Relaxed structures from a DFT study of Ni on Si's site at the threading edge (a-type) dislocation in SiC (P63mc)

They can include metastable forms and reference structures, such as a clean host or a free molecule. Learned potentials proposed many of the starting structures, and made any amorphous part.

The defect in the dipole's cell (C240NiSi239, charge +2, net moment 2 μB), relaxed in r2SCAN:
480
Lattice="13.9724 -16.1839 0.0157 16.7774 16.1839 -0.0009 0 0 10.0766" pbc="T T T"
Si 21.298 -2.888 0.015
Si 4.811 -0.772 0.049
Si 16.003 -0.391 0.01
Si 26.509 -0.405 0.013
Si 4.059 2.118 0.008
Si 7.646 2.114 0.018
Si 21.19 5.181 0.009
Si 7.101 -0.8 0.072
Si 19.156 -0.273 0.068
Si 23.321 -0.299 0.056
C 5.958 -3.485 1.847
C 14.861 -13.968 1.899
C 13.505 -11.276 1.897
C 16.636 -11.31 1.907
C 10.441 -11.249 1.889
C 8.999 -8.603 1.883
C 12.04 -8.606 1.892
C 15.117 -8.589 1.899
C 18.231 -8.561 1.904
C 21.332 -8.525 1.906
C 7.481 -6.024 1.875
C 10.497 -5.968 1.886
C 13.522 -5.905 1.894
C 16.607 -5.846 1.896
C 19.743 -5.729 1.904
C 22.887 -5.725 1.903
C 8.895 -3.372 1.882
C 3.03 -3.275 1.886
C 11.833 -3.224 1.894
C 14.865 -3.166 1.896
C 17.992 -3.064 1.898
C 24.605 -3.06 1.899
C 21.319 -2.964 1.905
C 4.716 -0.669 1.915
C 7.267 -0.737 1.917
C 1.88 -0.489 1.867
C 9.964 -0.526 1.873
C 12.926 -0.451 1.886
C 15.96 -0.397 1.897
C 26.551 -0.408 1.899
C 29.618 -0.443 1.895
C 23.481 -0.254 1.942
C 18.988 -0.184 1.912
C 4.122 2.1 1.897
C 7.51 2.068 1.903
C 10.775 2.222 1.893
C 13.88 2.297 1.886
C 25.525 2.323 1.881
C 28.534 2.25 1.892
C 16.864 2.38 1.872
C 19.763 2.531 1.86
C 22.612 2.483 1.861
C 5.825 4.826 1.892
C 8.979 4.898 1.9
C 12.104 4.982 1.892
C 15.164 5.03 1.884
C 24.201 5.019 1.879
C 18.169 5.084 1.878
C 21.186 5.118 1.88
C 22.724 7.633 1.878
C 10.467 7.69 1.891
C 13.566 7.701 1.887
C 16.618 7.706 1.883
C 19.654 7.677 1.879
C 21.201 10.201 1.874
C 18.181 10.321 1.882
C 12.055 10.397 1.885
C 15.142 10.374 1.884
C 16.826 13.027 1.885
C 13.768 13.063 1.886
Si 13.229 -14.858 2.527
Si 11.932 -12.161 2.525
Si 15.028 -12.182 2.524
Si 10.506 -9.493 2.525
Si 13.568 -9.495 2.525
Si 16.672 -9.49 2.525
Si 19.79 -9.496 2.523
Si 8.999 -6.872 2.524
Si 5.946 -6.838 2.523
Si 12.026 -6.842 2.524
Si 15.087 -6.788 2.523
Si 18.204 -6.712 2.522
Si 21.319 -6.659 2.522
Si 4.447 -4.273 2.519
Si 7.451 -4.32 2.52
Si 10.412 -4.225 2.524
Si 13.396 -4.124 2.523
Si 16.489 -4.042 2.521
Si 26.132 -3.997 2.528
Si 22.93 -3.863 2.516
Si 19.699 -3.846 2.517
Si 5.978 -1.817 2.536
Si 8.696 -1.654 2.537
Si 3.213 -1.53 2.54
Si 11.537 -1.452 2.524
Si 14.534 -1.384 2.514
Si 17.654 -1.279 2.502
Si 24.909 -1.29 2.531
Si 28.018 -1.348 2.528
Si 5.735 0.996 2.471
Si 9.279 1.209 2.507
Si 2.39 1.264 2.506
Si 12.431 1.329 2.514
Si 15.47 1.385 2.51
Si 26.948 1.361 2.525
Si 18.41 1.505 2.487
Si 23.975 1.479 2.52
Si 4.218 3.923 2.501
Si 7.424 3.912 2.5
Si 10.594 4.032 2.511
Si 13.682 4.093 2.515
Si 16.705 4.149 2.511
Si 25.668 4.081 2.522
Si 19.696 4.25 2.518
Si 22.663 4.212 2.521
Si 8.928 6.74 2.513
Si 12.034 6.79 2.515
Si 15.103 6.807 2.517
Si 18.135 6.824 2.519
Si 21.182 6.831 2.523
Si 24.235 6.753 2.522
Si 19.665 9.4 2.521
Si 10.472 9.519 2.51
Si 13.586 9.488 2.515
Si 16.642 9.462 2.519
Si 15.26 12.143 2.517
Si 18.269 12.066 2.521
Si 17.084 14.795 2.517
Ni 21.543 -0.899 2.553
Si 21.17 1.609 2.565
C 5.954 -1.876 4.333
C 21.991 -1.145 4.28
C 13.277 -14.866 4.426
C 11.953 -12.17 4.421
C 15.046 -12.187 4.423
C 10.511 -9.503 4.415
C 13.575 -9.501 4.421
C 16.679 -9.492 4.427
C 19.793 -9.51 4.432
C 8.998 -6.881 4.406
C 12.022 -6.851 4.415
C 5.942 -6.844 4.402
C 15.082 -6.795 4.423
C 18.207 -6.71 4.43
C 21.32 -6.664 4.431
C 4.443 -4.292 4.388
C 7.449 -4.336 4.392
C 10.402 -4.24 4.404
C 13.373 -4.136 4.417
C 16.47 -4.05 4.426
C 26.16 -4.006 4.43
C 22.96 -3.869 4.43
C 19.701 -3.82 4.431
C 8.724 -1.691 4.399
C 3.245 -1.536 4.403
C 11.497 -1.466 4.412
C 14.47 -1.406 4.41
C 28.078 -1.359 4.423
C 17.549 -1.326 4.394
C 25.008 -1.304 4.418
C 5.683 1.046 4.417
C 9.255 1.188 4.421
C 2.425 1.257 4.416
C 12.377 1.312 4.419
C 26.997 1.35 4.42
C 15.405 1.377 4.415
C 18.317 1.542 4.403
C 24.022 1.452 4.409
C 21.172 1.656 4.379
C 4.223 3.925 4.41
C 7.415 3.88 4.414
C 10.578 4.017 4.415
C 13.659 4.078 4.415
C 16.679 4.144 4.41
C 25.68 4.066 4.417
C 19.681 4.229 4.399
C 22.673 4.197 4.401
C 8.921 6.725 4.416
C 24.236 6.746 4.407
C 12.026 6.781 4.415
C 15.096 6.798 4.412
C 18.13 6.812 4.404
C 21.178 6.818 4.401
C 19.663 9.389 4.399
C 10.472 9.515 4.416
C 13.593 9.48 4.413
C 16.649 9.454 4.406
C 15.288 12.134 4.408
C 18.29 12.059 4.399
C 17.132 14.785 4.408
Si 14.889 -13.969 5.048
Si 10.455 -11.259 5.047
Si 13.518 -11.282 5.044
Si 16.641 -11.313 5.04
Si 9.002 -8.612 5.045
Si 12.042 -8.617 5.044
Si 15.116 -8.596 5.043
Si 18.233 -8.569 5.044
Si 21.331 -8.537 5.045
Si 7.477 -6.043 5.045
Si 10.491 -5.986 5.044
Si 13.511 -5.92 5.043
Si 16.597 -5.857 5.044
Si 19.749 -5.734 5.04
Si 22.891 -5.737 5.046
Si 3.048 -3.294 5.037
Si 11.807 -3.246 5.044
Si 14.833 -3.184 5.043
Si 17.968 -3.081 5.05
Si 21.361 -2.925 5.022
Si 4.787 -0.697 5.006
Si 12.87 -0.465 5.046
Si 26.628 -0.414 5.048
Si 23.588 -0.28 5.005
Si 7.507 2.036 5.041
Si 4.116 2.116 5.026
Si 10.747 2.221 5.04
Si 28.57 2.243 5.049
Si 13.829 2.292 5.044
Si 5.823 4.816 5.031
Si 8.97 4.88 5.027
Si 12.089 4.975 5.035
Si 15.143 5.028 5.04
Si 24.212 5.013 5.046
Si 18.156 5.078 5.043
Si 21.184 5.096 5.038
Si 22.72 7.622 5.042
Si 10.464 7.679 5.032
Si 13.564 7.695 5.036
Si 16.616 7.699 5.038
Si 19.652 7.667 5.04
Si 21.197 10.185 5.042
Si 18.188 10.311 5.037
Si 12.068 10.391 5.035
Si 15.155 10.366 5.036
Si 16.855 13.016 5.036
Si 13.807 13.057 5.033
Si 5.95 -3.536 5.055
Si 8.883 -3.423 5.052
Si 24.656 -3.061 5.052
Si 7.245 -0.979 5.097
Si 1.923 -0.501 5.055
Si 9.94 -0.549 5.061
Si 29.672 -0.452 5.052
Si 15.826 -0.382 5.051
Si 18.574 -0.087 5.137
Si 25.559 2.305 5.055
Si 16.792 2.401 5.057
Si 19.73 2.505 5.064
Si 22.646 2.461 5.056
C 14.876 -13.966 6.942
C 13.51 -11.27 6.934
C 16.633 -11.304 6.935
C 10.447 -11.248 6.931
C 9.006 -8.584 6.923
C 12.041 -8.597 6.93
C 15.116 -8.585 6.936
C 18.234 -8.569 6.942
C 21.333 -8.534 6.943
C 7.482 -6.004 6.917
C 10.49 -5.948 6.924
C 13.515 -5.897 6.932
C 16.606 -5.847 6.94
C 19.745 -5.729 6.94
C 22.876 -5.713 6.943
C 5.95 -3.503 6.909
C 3.04 -3.285 6.903
C 8.864 -3.35 6.913
C 11.805 -3.218 6.925
C 14.847 -3.164 6.931
C 17.987 -3.07 6.941
C 24.6 -3.054 6.946
C 21.298 -2.825 6.927
C 5.128 -0.784 6.875
C 6.763 -0.805 6.893
C 2.044 -0.51 6.935
C 9.791 -0.543 6.935
C 12.852 -0.463 6.93
C 29.689 -0.451 6.939
C 15.889 -0.408 6.93
C 26.61 -0.416 6.938
C 18.925 -0.312 6.898
C 23.553 -0.331 6.892
C 4.116 2.118 6.926
C 7.585 2.1 6.934
C 10.79 2.237 6.934
C 28.554 2.248 6.937
C 13.869 2.298 6.934
C 25.532 2.304 6.938
C 16.861 2.365 6.936
C 22.638 2.538 6.908
C 19.745 2.564 6.912
C 5.833 4.806 6.931
C 8.994 4.912 6.922
C 12.108 4.993 6.927
C 15.165 5.033 6.927
C 24.211 5.049 6.922
C 18.164 5.106 6.919
C 21.185 5.161 6.903
C 10.468 7.697 6.927
C 13.568 7.708 6.926
C 16.617 7.719 6.92
C 19.649 7.7 6.914
C 22.725 7.661 6.916
C 21.197 10.216 6.913
C 18.184 10.331 6.915
C 12.054 10.405 6.928
C 15.149 10.383 6.923
C 16.851 13.03 6.918
C 13.784 13.068 6.922
Si 4.575 -2.497 7.542
Si 22.333 0.84 7.547
Si 16.527 -13.105 7.569
Si 13.366 -13.046 7.568
Si 11.996 -10.368 7.565
Si 15.085 -10.387 7.564
Si 18.23 -10.423 7.566
Si 8.97 -10.318 7.566
Si 7.49 -7.72 7.563
Si 10.522 -7.706 7.564
Si 13.566 -7.69 7.564
Si 16.658 -7.669 7.564
Si 19.774 -7.604 7.564
Si 22.875 -7.574 7.567
Si 5.955 -5.19 7.564
Si 8.959 -5.1 7.566
Si 11.962 -5.006 7.562
Si 15.015 -4.966 7.562
Si 18.122 -4.887 7.562
Si 24.491 -4.853 7.566
Si 21.304 -4.763 7.557
Si 7.337 -2.546 7.563
Si 10.238 -2.327 7.56
Si 13.244 -2.255 7.56
Si 16.313 -2.202 7.563
Si 26.263 -2.188 7.568
Si 19.495 -2.074 7.557
Si 23.076 -2.067 7.563
Si 3.755 0.346 7.562
Si 8.08 0.348 7.578
Si 0.568 0.448 7.557
Si 11.219 0.461 7.565
Si 14.27 0.52 7.57
Si 25.168 0.541 7.569
Si 28.221 0.482 7.571
Si 17.258 0.612 7.592
Si 20.112 0.885 7.558
Si 5.841 2.938 7.568
Si 9.124 3.106 7.557
Si 12.273 3.203 7.561
Si 27.087 3.175 7.571
Si 15.312 3.263 7.57
Si 24.141 3.322 7.568
Si 18.255 3.383 7.57
Si 21.2 3.472 7.558
Si 7.389 5.787 7.552
Si 10.52 5.875 7.553
Si 13.615 5.924 7.558
Si 22.719 5.949 7.563
Si 16.646 5.97 7.56
Si 19.663 5.987 7.561
Si 21.19 8.502 7.56
Si 12.022 8.606 7.554
Si 15.101 8.612 7.556
Si 18.145 8.587 7.557
Si 19.728 11.152 7.556
Si 13.638 11.288 7.553
Si 16.706 11.26 7.554
Si 18.424 13.9 7.552
Si 15.385 13.96 7.552
C 8.958 -10.313 9.447
C 7.492 -7.703 9.443
C 5.96 -5.156 9.435
C 8.975 -5.079 9.449
C 4.522 -2.48 9.426
C 7.395 -2.505 9.431
C 3.572 0.374 9.431
C 8.278 0.386 9.434
C 11.329 0.481 9.447
C 22.034 0.847 9.438
C 20.403 0.875 9.435
C 24.104 3.321 9.436
C 18.3 3.379 9.434
C 21.204 3.515 9.421
C 16.661 5.972 9.445
C 19.667 6.002 9.439
C 22.722 5.965 9.439
C 21.196 8.516 9.441
C 15.101 8.619 9.449
C 18.143 8.596 9.444
C 19.717 11.162 9.445
C 13.62 11.297 9.449
C 16.691 11.271 9.448
C 18.378 13.914 9.444
C 15.338 13.969 9.447
C 14.445 -15.724 9.458
C 16.502 -13.097 9.472
C 13.33 -13.038 9.462
C 11.983 -10.36 9.457
C 15.076 -10.38 9.465
C 18.231 -10.424 9.471
C 10.523 -7.696 9.452
C 13.567 -7.678 9.46
C 16.663 -7.66 9.465
C 19.773 -7.591 9.469
C 22.876 -7.566 9.471
C 11.977 -4.985 9.457
C 15.033 -4.949 9.46
C 18.137 -4.872 9.463
C 21.303 -4.758 9.465
C 24.475 -4.848 9.465
C 10.287 -2.299 9.45
C 13.295 -2.235 9.456
C 16.368 -2.182 9.462
C 26.211 -2.183 9.466
C 19.555 -2.059 9.473
C 23.012 -2.076 9.475
C 14.375 0.532 9.457
C 25.031 0.549 9.472
C 28.135 0.49 9.462
C 17.436 0.602 9.459
C 5.848 2.894 9.465
C 9.156 3.119 9.464
C 12.317 3.215 9.457
C 27.048 3.185 9.453
C 15.363 3.271 9.45
C 7.391 5.789 9.459
C 10.532 5.884 9.458
C 13.631 5.932 9.452
C 12.022 8.613 9.452
Si 14.826 -13.959 10.085
Si 13.49 -11.263 10.084
Si 16.617 -11.297 10.086
Si 10.428 -11.238 10.083
Si 8.999 -8.577 10.082
Si 12.037 -8.59 10.082
Si 15.112 -8.578 10.082
Si 18.232 -8.565 10.082
Si 21.333 -8.526 10.084
Si 7.483 -5.985 10.08
Si 10.5 -5.943 10.081
Si 13.526 -5.887 10.08
Si 16.615 -5.837 10.078
Si 19.744 -5.735 10.081
Si 22.88 -5.718 10.08
Si 5.951 -3.441 10.057
Si 3.007 -3.277 10.078
Si 8.898 -3.335 10.078
Si 11.842 -3.199 10.08
Si 14.883 -3.148 10.079
Si 18.02 -3.054 10.077
Si 24.572 -3.043 10.082
Si 1.915 -0.496 10.057
Si 9.925 -0.516 10.063
Si 12.941 -0.445 10.075
Si 29.606 -0.441 10.084
Si 10.845 2.252 10.077
Si 13.928 2.312 10.078
Si 25.478 2.318 10.082
Si 28.503 2.256 10.084
Si 16.929 2.377 10.073
Si 22.577 2.527 10.07
Si 19.821 2.552 10.069
Si 5.833 4.81 10.069
Si 9.01 4.928 10.076
Si 12.13 5.006 10.076
Si 15.187 5.045 10.076
Si 24.194 5.049 10.08
Si 18.189 5.111 10.078
Si 10.476 7.704 10.071
Si 13.573 7.718 10.073
Si 16.622 7.724 10.076
Si 19.654 7.714 10.079
Si 22.729 7.672 10.079
Si 21.201 10.234 10.077
Si 18.173 10.336 10.076
Si 12.047 10.413 10.069
Si 15.138 10.391 10.073
Si 16.814 13.042 10.074
Si 13.749 13.078 10.072

The defect in the dipole's cell (C240NiSi239, net moment 2 μB), relaxed in r2SCAN:
480
Lattice="13.9724 -16.1839 0.0157 16.7774 16.1839 -0.0009 0 0 10.0766" pbc="T T T"
Si 3.006 -3.264 0.004
Si 8.906 -3.328 0.008
Si 11.856 -3.202 0.008
Si 14.904 -3.15 0.008
Si 9.957 -0.525 0.007
Si 12.978 -0.451 0.009
Si 16.045 -0.393 0.02
Si 4.036 2.109 0.007
Si 7.659 2.095 0.023
Si 10.874 2.235 0.007
Si 13.973 2.298 0.012
Si 16.987 2.366 0.022
Si 9.02 4.904 0.001
Si 12.149 4.985 0.004
Si 15.209 5.036 0.009
Si 18.205 5.121 0.013
Si 16.627 7.729 0.003
Si 4.805 -0.768 0.073
Si 7.116 -0.8 0.111
Si 19.217 -0.264 0.12
C 5.958 -3.466 1.848
C 14.805 -13.967 1.896
C 10.381 -11.267 1.887
C 13.466 -11.282 1.895
C 16.612 -11.316 1.905
C 8.979 -8.601 1.882
C 12.02 -8.614 1.891
C 15.106 -8.593 1.899
C 18.229 -8.573 1.904
C 21.335 -8.552 1.906
C 7.486 -5.998 1.874
C 10.499 -5.967 1.886
C 13.527 -5.908 1.895
C 16.62 -5.845 1.899
C 22.907 -5.786 1.896
C 19.761 -5.739 1.906
C 8.912 -3.361 1.883
C 3.019 -3.255 1.885
C 11.857 -3.226 1.897
C 14.895 -3.164 1.901
C 24.606 -3.081 1.895
C 18.033 -3.044 1.908
C 21.401 -3.015 1.864
C 7.301 -0.759 1.935
C 4.675 -0.677 1.923
C 1.825 -0.489 1.871
C 10.044 -0.545 1.887
C 12.991 -0.46 1.895
C 16.017 -0.395 1.906
C 26.501 -0.416 1.885
C 29.57 -0.443 1.89
C 23.389 -0.334 1.863
C 4.089 2.1 1.893
C 7.516 2.059 1.902
C 10.814 2.21 1.897
C 28.432 2.244 1.889
C 13.963 2.29 1.898
C 25.298 2.292 1.886
C 17.035 2.396 1.896
C 22.141 2.532 1.857
C 20.189 2.594 1.866
C 5.817 4.809 1.892
C 8.99 4.878 1.902
C 12.13 4.962 1.897
C 15.198 5.025 1.893
C 24.14 5.016 1.876
C 18.207 5.093 1.886
C 21.182 5.222 1.867
C 10.481 7.656 1.891
C 13.576 7.689 1.89
C 16.626 7.711 1.887
C 19.646 7.721 1.878
C 22.725 7.678 1.874
C 21.198 10.23 1.874
C 18.172 10.344 1.882
C 12.058 10.38 1.884
C 15.14 10.375 1.884
C 16.81 13.039 1.883
C 13.757 13.063 1.881
C 19.08 -0.164 1.999
Si 13.154 -14.859 2.521
Si 11.877 -12.169 2.52
Si 14.993 -12.186 2.52
Si 10.476 -9.503 2.522
Si 13.549 -9.5 2.523
Si 16.661 -9.498 2.523
Si 19.787 -9.517 2.523
Si 8.993 -6.863 2.521
Si 5.949 -6.799 2.52
Si 12.023 -6.843 2.523
Si 15.092 -6.788 2.524
Si 18.212 -6.72 2.523
Si 21.327 -6.694 2.526
Si 7.457 -4.286 2.514
Si 4.448 -4.238 2.514
Si 10.423 -4.213 2.521
Si 13.416 -4.119 2.525
Si 16.518 -4.03 2.527
Si 22.978 -3.975 2.527
Si 26.136 -4.01 2.525
Si 19.723 -3.862 2.533
Si 5.978 -1.766 2.509
Si 8.734 -1.617 2.52
Si 3.185 -1.495 2.53
Si 11.583 -1.437 2.522
Si 14.582 -1.369 2.525
Si 24.893 -1.291 2.52
Si 27.983 -1.34 2.522
Si 17.686 -1.236 2.541
Si 5.703 0.978 2.47
Si 9.312 1.177 2.507
Si 2.343 1.259 2.502
Si 12.496 1.316 2.52
Si 15.596 1.388 2.531
Si 23.606 1.448 2.525
Si 26.801 1.356 2.52
Si 18.688 1.569 2.537
Si 4.199 3.913 2.498
Si 7.426 3.891 2.499
Si 10.615 4.011 2.513
Si 13.721 4.079 2.523
Si 25.582 4.059 2.516
Si 16.754 4.152 2.526
Si 22.574 4.23 2.514
Si 19.764 4.288 2.52
Si 8.936 6.713 2.514
Si 12.051 6.765 2.519
Si 15.119 6.801 2.523
Si 18.151 6.838 2.525
Si 24.207 6.758 2.519
Si 21.18 6.9 2.521
Si 19.66 9.436 2.521
Si 10.489 9.475 2.512
Si 13.592 9.478 2.516
Si 16.645 9.47 2.52
Si 15.253 12.15 2.514
Si 18.263 12.09 2.519
Si 17.049 14.813 2.511
Si 21.933 -1.348 2.552
Ni 20.544 0.075 3.557
C 5.958 -1.855 4.325
C 13.226 -14.865 4.419
C 11.915 -12.174 4.415
C 15.018 -12.188 4.42
C 10.49 -9.509 4.413
C 13.561 -9.505 4.419
C 16.669 -9.498 4.426
C 19.79 -9.526 4.432
C 8.995 -6.877 4.405
C 12.023 -6.855 4.415
C 5.942 -6.821 4.4
C 15.088 -6.796 4.424
C 18.214 -6.721 4.43
C 21.327 -6.695 4.433
C 4.442 -4.27 4.386
C 7.456 -4.321 4.39
C 10.418 -4.242 4.405
C 13.392 -4.137 4.42
C 16.495 -4.044 4.431
C 22.975 -3.959 4.44
C 26.159 -4.021 4.426
C 19.729 -3.831 4.437
C 8.758 -1.696 4.401
C 3.23 -1.518 4.405
C 11.535 -1.467 4.417
C 14.513 -1.4 4.422
C 28.045 -1.358 4.416
C 17.573 -1.286 4.428
C 24.963 -1.312 4.409
C 21.939 -1.247 4.351
C 5.644 1.06 4.413
C 9.273 1.176 4.423
C 2.388 1.263 4.412
C 12.406 1.305 4.424
C 26.926 1.341 4.408
C 15.438 1.37 4.427
C 23.913 1.41 4.384
C 18.318 1.604 4.415
C 4.204 3.924 4.408
C 7.414 3.866 4.414
C 10.59 4.002 4.418
C 13.678 4.068 4.422
C 25.632 4.052 4.408
C 16.686 4.161 4.421
C 22.63 4.181 4.395
C 19.681 4.27 4.401
C 8.927 6.702 4.417
C 24.216 6.745 4.405
C 12.039 6.759 4.418
C 15.102 6.8 4.417
C 18.131 6.833 4.409
C 21.176 6.851 4.397
C 19.661 9.413 4.399
C 10.488 9.472 4.417
C 13.597 9.472 4.413
C 16.649 9.464 4.407
C 15.28 12.138 4.406
C 18.283 12.076 4.399
C 17.105 14.795 4.407
C 21.077 1.498 4.602
Si 14.852 -13.971 5.041
Si 10.414 -11.27 5.041
Si 13.489 -11.287 5.04
Si 16.623 -11.318 5.037
Si 8.985 -8.611 5.041
Si 12.028 -8.621 5.042
Si 15.109 -8.599 5.041
Si 18.231 -8.579 5.042
Si 21.333 -8.56 5.044
Si 7.478 -6.024 5.041
Si 10.493 -5.985 5.042
Si 13.517 -5.92 5.043
Si 16.609 -5.854 5.044
Si 22.91 -5.78 5.047
Si 19.76 -5.742 5.04
Si 5.953 -3.514 5.044
Si 8.899 -3.419 5.048
Si 3.045 -3.273 5.033
Si 11.825 -3.245 5.043
Si 14.855 -3.179 5.045
Si 24.643 -3.087 5.038
Si 4.79 -0.694 4.999
Si 29.64 -0.453 5.047
Si 26.58 -0.429 5.036
Si 23.491 -0.342 5.015
Si 7.503 2.016 5.039
Si 4.094 2.114 5.019
Si 10.767 2.204 5.04
Si 28.513 2.236 5.037
Si 13.862 2.277 5.048
Si 25.47 2.281 5.025
Si 5.816 4.8 5.028
Si 8.975 4.858 5.028
Si 12.105 4.955 5.038
Si 15.155 5.028 5.048
Si 24.17 5.004 5.039
Si 18.159 5.097 5.049
Si 21.175 5.128 5.032
Si 10.476 7.65 5.033
Si 22.714 7.645 5.04
Si 13.57 7.687 5.038
Si 16.618 7.71 5.041
Si 19.651 7.692 5.04
Si 21.196 10.21 5.039
Si 18.186 10.33 5.036
Si 12.07 10.374 5.032
Si 15.152 10.369 5.035
Si 16.846 13.027 5.032
Si 13.794 13.055 5.027
Si 17.993 -3.054 5.052
Si 21.416 -2.943 5.052
Si 7.272 -1.021 5.098
Si 9.969 -0.563 5.064
Si 1.905 -0.499 5.053
Si 12.912 -0.475 5.051
Si 15.906 -0.398 5.059
Si 18.798 -0.075 5.052
Si 16.812 2.409 5.064
Si 22.563 2.432 5.05
Si 19.703 2.56 5.086
C 14.844 -13.969 6.937
C 10.417 -11.255 6.928
C 13.485 -11.276 6.931
C 16.615 -11.312 6.933
C 8.995 -8.581 6.921
C 12.028 -8.603 6.929
C 15.108 -8.592 6.935
C 18.23 -8.583 6.941
C 21.334 -8.558 6.943
C 7.484 -5.992 6.915
C 10.492 -5.949 6.924
C 13.519 -5.903 6.933
C 16.614 -5.853 6.942
C 19.751 -5.751 6.939
C 22.884 -5.75 6.945
C 5.953 -3.492 6.905
C 3.038 -3.272 6.902
C 8.872 -3.347 6.913
C 11.819 -3.222 6.927
C 14.866 -3.169 6.936
C 18.009 -3.073 6.949
C 24.596 -3.072 6.935
C 5.131 -0.779 6.874
C 6.773 -0.804 6.888
C 2.026 -0.505 6.935
C 9.813 -0.549 6.941
C 12.88 -0.469 6.937
C 29.665 -0.452 6.935
C 15.92 -0.413 6.944
C 26.585 -0.425 6.926
C 18.941 -0.306 6.896
C 23.536 -0.342 6.896
C 4.096 2.114 6.923
C 7.59 2.088 6.936
C 10.809 2.225 6.937
C 28.512 2.242 6.928
C 13.894 2.288 6.941
C 25.484 2.294 6.918
C 19.734 2.591 6.934
C 22.618 2.552 6.897
C 5.827 4.791 6.93
C 9.001 4.894 6.924
C 12.121 4.977 6.932
C 15.176 5.027 6.937
C 18.164 5.117 6.928
C 24.19 5.053 6.918
C 21.178 5.192 6.89
C 10.475 7.672 6.928
C 13.573 7.699 6.929
C 16.618 7.726 6.924
C 19.646 7.721 6.913
C 22.721 7.682 6.913
C 21.195 10.233 6.911
C 18.18 10.345 6.915
C 12.055 10.39 6.926
C 15.146 10.384 6.922
C 16.842 13.036 6.916
C 13.774 13.063 6.917
C 21.313 -2.881 6.951
C 16.881 2.36 6.955
Si 4.578 -2.487 7.544
Si 22.321 0.851 7.529
Si 21.191 3.5 7.533
Si 15.373 13.96 7.548
Si 13.33 -13.055 7.563
Si 16.505 -13.114 7.566
Si 11.97 -10.376 7.562
Si 15.067 -10.396 7.562
Si 18.221 -10.438 7.564
Si 8.947 -10.316 7.562
Si 7.485 -7.705 7.561
Si 10.513 -7.705 7.562
Si 13.558 -7.695 7.563
Si 16.656 -7.676 7.563
Si 19.775 -7.621 7.562
Si 5.956 -5.175 7.562
Si 8.962 -5.092 7.566
Si 11.966 -5.007 7.562
Si 15.023 -4.969 7.563
Si 18.136 -4.89 7.563
Si 24.489 -4.873 7.56
Si 21.312 -4.79 7.557
Si 7.343 -2.542 7.568
Si 10.25 -2.33 7.564
Si 13.262 -2.26 7.563
Si 16.335 -2.202 7.568
Si 26.248 -2.197 7.557
Si 19.514 -2.062 7.56
Si 23.069 -2.089 7.552
Si 3.749 0.342 7.563
Si 8.094 0.336 7.586
Si 0.547 0.445 7.554
Si 11.244 0.448 7.571
Si 14.308 0.507 7.575
Si 25.14 0.529 7.552
Si 28.191 0.474 7.561
Si 17.316 0.587 7.593
Si 20.11 0.898 7.559
Si 5.836 2.923 7.567
Si 9.136 3.086 7.559
Si 12.297 3.185 7.566
Si 15.339 3.249 7.582
Si 27.039 3.162 7.561
Si 24.106 3.324 7.566
Si 18.259 3.393 7.595
Si 7.39 5.764 7.552
Si 10.53 5.851 7.556
Si 13.626 5.911 7.564
Si 16.65 5.975 7.567
Si 19.659 6.007 7.56
Si 22.709 5.969 7.557
Si 21.187 8.522 7.559
Si 8.908 8.582 7.551
Si 12.025 8.59 7.554
Si 15.101 8.612 7.558
Si 18.142 8.602 7.558
Si 19.726 11.168 7.555
Si 13.633 11.283 7.55
Si 16.701 11.268 7.553
Si 18.418 13.906 7.552
C 8.93 -10.311 9.445
C 7.489 -7.686 9.439
C 5.961 -5.143 9.433
C 8.98 -5.073 9.448
C 4.521 -2.472 9.427
C 7.402 -2.5 9.434
C 3.559 0.369 9.432
C 8.294 0.374 9.441
C 25.011 0.539 9.445
C 20.422 0.887 9.437
C 22.044 0.861 9.416
C 24.055 3.326 9.445
C 21.199 3.567 9.364
C 19.662 6.031 9.435
C 22.715 5.995 9.43
C 21.192 8.538 9.439
C 18.137 8.613 9.444
C 19.712 11.176 9.444
C 13.615 11.291 9.447
C 16.683 11.279 9.447
C 18.368 13.918 9.443
C 15.325 13.968 9.443
C 14.42 -15.727 9.454
C 16.473 -13.106 9.469
C 13.287 -13.046 9.46
C 11.952 -10.368 9.456
C 15.054 -10.389 9.464
C 18.22 -10.44 9.471
C 10.513 -7.697 9.451
C 13.558 -7.685 9.46
C 16.66 -7.67 9.466
C 19.775 -7.613 9.47
C 11.983 -4.99 9.457
C 15.041 -4.956 9.463
C 18.151 -4.879 9.468
C 24.475 -4.869 9.462
C 21.315 -4.8 9.459
C 10.303 -2.305 9.453
C 13.316 -2.244 9.46
C 16.393 -2.189 9.469
C 26.2 -2.193 9.457
C 19.591 -2.066 9.491
C 23.019 -2.097 9.455
C 11.358 0.47 9.452
C 14.411 0.522 9.463
C 28.106 0.482 9.452
C 17.484 0.592 9.483
C 5.84 2.882 9.465
C 9.173 3.102 9.467
C 12.348 3.199 9.465
C 26.988 3.171 9.453
C 15.404 3.262 9.467
C 18.334 3.387 9.466
C 7.393 5.765 9.459
C 10.545 5.86 9.46
C 13.646 5.92 9.458
C 16.672 5.977 9.453
C 8.91 8.584 9.454
C 12.026 8.596 9.453
C 15.102 8.618 9.451
Si 21.324 -2.944 10.048
Si 14.788 -13.965 10.082
Si 13.459 -11.271 10.082
Si 16.597 -11.309 10.084
Si 10.389 -11.248 10.08
Si 8.985 -8.573 10.08
Si 12.021 -8.596 10.08
Si 15.102 -8.585 10.081
Si 18.228 -8.581 10.082
Si 21.335 -8.554 10.084
Si 7.484 -5.968 10.08
Si 10.5 -5.94 10.081
Si 13.529 -5.89 10.081
Si 16.623 -5.841 10.08
Si 19.753 -5.755 10.081
Si 22.887 -5.757 10.072
Si 5.954 -3.428 10.063
Si 18.046 -3.051 10.086
Si 24.57 -3.061 10.072
Si 1.895 -0.494 10.064
Si 26.482 -0.41 10.072
Si 29.58 -0.441 10.08
Si 23.33 -0.298 10.063
Si 28.448 2.248 10.08
Si 25.403 2.302 10.084
Si 22.502 2.548 10.065
Si 19.886 2.577 10.077
Si 5.827 4.787 10.068
Si 24.162 5.055 10.079
Si 21.184 5.218 10.073
Si 10.485 7.676 10.071
Si 13.581 7.706 10.076
Si 19.65 7.74 10.079
Si 22.725 7.698 10.077
Si 21.199 10.256 10.078
Si 12.048 10.398 10.067
Si 15.136 10.391 10.073
Si 18.17 10.352 10.077
Si 16.805 13.049 10.073
Si 13.74 13.075 10.066
